{"formula": "Lu7BiMo4O24", "sg": "P1", "case": "(013) surface", "xc": "r2SCAN+U", "surface energy γ [J/m²]": 0.85}
{"formula": "Re2WTi(12-38) surface", "sg": "#166", "xc": "DFT-r2SCAN", "surface energy γ [J/m²]": 3.63}
{"formula": "TaKO3(2 1 0) surface", "sg": "#221", "xc": "DFT-r2SCAN", "surface energy γ [J/m²]": 1.19}
{"formula": "WV2C3(20-21) surface", "sg": "#194", "xc": "DFT-r2SCAN", "surface energy γ [J/m²]": 3.05}
{"formula": "Zn2Pd4As(1 1 2) surface", "sg": "#123", "xc": "DFT-r2SCAN", "surface energy γ [J/m²]": 1.02}
{"formula": "HgCd3Sb3As2P3", "sg": "P21", "case": "(001) surface", "xc": "DFT-r2SCAN", "surface energy γ [J/m²]": 0.37}
{"formula": "LuYO2(O2)", "sg": "Cm", "case": "(001) surface", "xc": "DFT-r2SCAN", "surface energy γ [J/m²]": 1.13}
{"formula": "ZnHfN2", "sg": "P3m1", "case": "(10-13) surface", "xc": "DFT-r2SCAN", "remark": "may be polar", "surface energy γ [J/m²]": 1.79}
{"formula": "Te7Se2", "sg": "P2/c", "case": "(011) surface", "xc": "DFT-r2SCAN", "surface energy γ [J/m²]": 0.09}
{"formula": "Zn2Ge2AsP3", "sg": "C2", "case": "(001) surface", "xc": "DFT-r2SCAN", "surface energy γ [J/m²]": 0.86}
{"formula": "RbYTe2", "sg": "P63/mmc", "case": "(10-11) surface", "xc": "DFT-r2SCAN", "surface energy γ [J/m²]": 0.42}
{"formula": "Pd3LiH4(2 1 1) surface", "sg": "#221", "xc": "DFT-r2SCAN", "surface energy γ [J/m²]": 0.84}
{"formula": "HfSr2O4(1 0 0) surface", "sg": "#61", "xc": "DFT-r2SCAN", "surface energy γ [J/m²]": 1.09}
{"formula": "Zn5N4H14O14(1 0 0) surface", "sg": "#12", "xc": "r2SCAN+rVV10", "surface energy γ [J/m²]": 0.38}
{"formula": "ZnSb2", "sg": "P21/c", "case": "(120) surface", "xc": "r2SCAN+rVV10", "remark": "perhaps lowered by a distortion", "surface energy γ [J/m²]": 0.54}
{"formula": "GeIrS(1 0 2) surface", "sg": "#14", "xc": "r2SCAN+rVV10", "surface energy γ [J/m²]": 1.58}
{"formula": "Bi2SeS2(1 0 0) surface", "sg": "#62", "xc": "r2SCAN+rVV10", "surface energy γ [J/m²]": 0.26}
{"formula": "Ca3Mg2Cu2Sb4", "sg": "P-3m1", "case": "(10-11) surface", "xc": "DFT-r2SCAN", "surface energy γ [J/m²]": 0.63}
{"formula": "InPt2Fe6LaSb24(11-20) surface", "sg": "#148", "case": "NSP calculation", "xc": "DFT-r2SCAN", "remark": "may be polar", "surface energy γ [J/m²]": 0.97}
{"formula": "Ga12HgK4Sb4P6(1 1 0) surface", "sg": "#217", "xc": "DFT-r2SCAN", "surface energy γ [J/m²]": 0.53}
{"formula": "CaIrO3-type Al2O3(0 4 1) surface", "measured": "Al2O3 (phase not stated): mean surface energy = 0.905 J/m² (face)", "xc": "DFT-r2SCAN", "surface energy γ [J/m²]": 0.63}
{"formula": "Nb3Sb2Te5(1 1 1) surface", "sg": "#217", "xc": "r2SCAN+rVV10", "remark": "may be polar", "surface energy γ [J/m²]": 1.12}
{"formula": "pyrite-type PbO2(3 1 1) surface", "xc": "DFT-r2SCAN", "surface energy γ [J/m²]": 0.85}
{"formula": "Au3SbS3(12-32) surface", "sg": "#161", "xc": "DFT-r2SCAN", "surface energy γ [J/m²]": 0.38}
{"formula": "AlNaAs4(1 0 1) surface", "sg": "#62", "xc": "r2SCAN+rVV10", "surface energy γ [J/m²]": 0.75}
{"formula": "Pd5Ba(21-32) surface", "sg": "#191", "xc": "DFT-r2SCAN", "surface energy γ [J/m²]": 1.31}
{"formula": "MoAl6O12(10-14) surface", "sg": "#148", "xc": "DFT-r2SCAN", "surface energy γ [J/m²]": 1.78}
{"formula": "α-PbO2-type GeO2(0 2 1) surface", "sg": "#60", "xc": "DFT-r2SCAN", "surface energy γ [J/m²]": 1.29}
{"formula": "Sn5Y3Sr3LiO18(0 1 1) surface", "sg": "#11", "xc": "DFT-r2SCAN", "surface energy γ [J/m²]": 0.97}
{"formula": "BiLa3O3Se3(0001) surface", "sg": "#166", "xc": "r2SCAN+rVV10", "surface energy γ [J/m²]": 0.15}
{"formula": "Zn4HgSr(21-31) surface", "sg": "#187", "xc": "DFT-r2SCAN", "surface energy γ [J/m²]": 0.79}
{"formula": "BaSiO3(1 1 0) surface", "sg": "#15", "xc": "DFT-r2SCAN", "surface energy γ [J/m²]": 0.67}